Calculated properties

PBEsol run on AsVO4 (space group I4_1/amd) finished: mean electron mass = 0.76 electron masses